DFT results

According to PBE+D3(BJ), cinnabar-type HgSe [P3₂21, No. 154] (+2.25% biaxial strain in (0001), no Poisson relaxation) has a lowest optical phonon frequency at Γ (imaginary shown as negative) of 27.42 cm^-1.
According to PET-OMAD-S (machine-learned potential), PbGeSTe [Pmm2] has a lowest optical phonon frequency at Γ (imaginary shown as negative) of -164.6 cm^-1.
At the GFN1-xTB (tight binding) level, Ag₂I₃ [R-3c, No. 167] shows a lowest optical phonon frequency at Γ (imaginary shown as negative) of -42.53 cm^-1.
According to MACE-MPA-0 (machine-learned potential), Mg₂PCl [R3m, No. 160] has a lowest optical phonon frequency at Γ (imaginary shown as negative) of 53.87 cm^-1.
According to PET-OMAD-S+D3(BJ) (machine-learned potential), ScN [P63mc] (on the lattice of InN) has a lowest optical phonon frequency at Γ (imaginary shown as negative) of 179.1 cm^-1.
At the MACE-MPA-0+D3(BJ) (machine-learned potential) level, CsCuH₂O₂ [C2, No. 5] shows a lowest optical phonon frequency at Γ (imaginary shown as negative) of -102.2 cm^-1.
Experiment gives Pb0.5Sr0.5TiO3 (alloy) a refractive index of 2.27 (film, at 532 nm). According to PBEsol, SrPbTi2O6 [Pmm2] (+1.5% shear strain between [001] and [100]) has a lowest optical phonon frequency at Γ (imaginary shown as negative) of 61.81 cm^-1, an average electronic part of the relative permittivity of 6.598 and a n_∞ (orientational average) of 2.569.
According to Tersoff (force field), ordered Si₀.₅Ge₀.₅ [P6₃mc, No. 186] (-4.5% biaxial strain in (0001), no Poisson relaxation) has a lowest optical phonon frequency at Γ (imaginary shown as negative) of 77.95 cm^-1.
At the LDA level, ordered InP₀.₂₅Sb₀.₇₅ [P-4m2, No. 115] shows a lowest optical phonon frequency at Γ (imaginary shown as negative) of 35.25 cm^-1.
According to PET-OMat-S (machine-learned potential), ordered Cs₀.₇₅Rb₀.₂₅Cl [Cmmm, No. 65] has a lowest optical phonon frequency at Γ (imaginary shown as negative) of 26.13 cm^-1.
According to PBEsol, ordered PbZr₀.₅Ti₀.₅O₃ [Amm2, No. 38] has a lowest optical phonon frequency at Γ (imaginary shown as negative) of -57.52 cm^-1.
According to PBEsol, Ba₈As₄OH₂ [I4/mmm, No. 139] has a lowest optical phonon frequency at Γ (imaginary shown as negative) of -148.7 cm^-1.
According to SevenNet-l3i5 (machine-learned potential), Fe₂IrGa [Fm-3m, No. 225] has a lowest optical phonon frequency at Γ (imaginary shown as negative) of 80.45 cm^-1.
According to PBE, ordered Mg₀.₅Zn₀.₅S₀.₅Se₀.₅ [Pmm2, No. 25] (ε_[001] = -1%, uniaxial) has a lowest optical phonon frequency at Γ (imaginary shown as negative) of 82.56 cm^-1 and an average electronic part of the relative permittivity of 5.358.
According to PBE, RuNiAl₂ [P4/mmm, No. 123] has a lowest optical phonon frequency at Γ (imaginary shown as negative) of 158.2 cm^-1.
At the PET-OMat-S (machine-learned potential) level, Mn₂Re₂O₇ [Fd-3m, No. 227] shows a lowest optical phonon frequency at Γ (imaginary shown as negative) of -176.9 cm^-1.
At the PET-OMAD-S (machine-learned potential) level, Nb₄VC₅ [R-3m, No. 166] shows a lowest optical phonon frequency at Γ (imaginary shown as negative) of 103.9 cm^-1.
According to LAK, an ultrathin sheet of Bi₂Te₃ has a lowest optical phonon frequency at Γ (imaginary shown as negative) of 26.13 cm^-1.
At the MACE-MPA-0 (machine-learned potential) level, YSiGeNbO8 [I-4m2] shows a lowest optical phonon frequency at Γ (imaginary shown as negative) of 114.2 cm^-1.
According to SevenNet-l3i5 (machine-learned potential), Ag₃Bi₂SbSe₆ [P-3m1, No. 164] has a lowest optical phonon frequency at Γ (imaginary shown as negative) of -42.26 cm^-1.
At the PET-OMat-S (machine-learned potential) level, Ge₂Sc₂STe₄ [Cm, No. 8] shows a lowest optical phonon frequency at Γ (imaginary shown as negative) of -109.8 cm^-1.
At the PBE+D3(BJ) level, ZrTe₂ [P-3m1, No. 164] (+2.25% biaxial strain in (0001), no Poisson relaxation) shows a lowest optical phonon frequency at Γ (imaginary shown as negative) of 100.1 cm^-1.
At the PW91 level, ZnGeN₂ [R3m, No. 160] (+1.6% biaxial strain in (0001), no Poisson relaxation) shows a lowest optical phonon frequency at Γ (imaginary shown as negative) of 117.1 cm^-1.
At the CHGNet 0.3.0 (machine-learned potential) level, IrSi [P2₁3, No. 198] shows a lowest optical phonon frequency at Γ (imaginary shown as negative) of 70.61 cm^-1.
At the SevenNet-0 (machine-learned potential) level, LiRu₆P₄ [P-6m2, No. 187] (remark: doubtful: it relaxed to a cell whose proportions differ from the given one's by over 8%) shows a lowest optical phonon frequency at Γ (imaginary shown as negative) of 42.87 cm^-1.
At the PET-OMat-S (machine-learned potential) level, Ni3Pd [Fm-3m] shows a lowest optical phonon frequency at Γ (imaginary shown as negative) of 168.7 cm^-1.
According to AM05, VCoSi [F-43m, No. 216] has a lowest optical phonon frequency at Γ (imaginary shown as negative) of 313.3 cm^-1.
At the MACE-MPA-0 (machine-learned potential) level, HfZr4CN4 [R-3m] shows a lowest optical phonon frequency at Γ (imaginary shown as negative) of 79.94 cm^-1.
According to PET-OMat-S (machine-learned potential), CoAl2 [I4/mmm] has a lowest optical phonon frequency at Γ (imaginary shown as negative) of 218.6 cm^-1.
According to PBEsol, elpasolite Cs₂LiYCl₆ has a lowest optical phonon frequency at Γ (imaginary shown as negative) of 42.43 cm^-1 and an average electronic part of the relative permittivity of 3.073.
According to MACE-MPA-0 (machine-learned potential), ScGa2AlO6 [P-6m2] has a lowest optical phonon frequency at Γ (imaginary shown as negative) of 77.25 cm^-1.
At the PBE level, ordered Sn₀.₃₇₅Si₀.₆₂₅ [P-43m, No. 215] shows a lowest optical phonon frequency at Γ (imaginary shown as negative) of 69.59 cm^-1.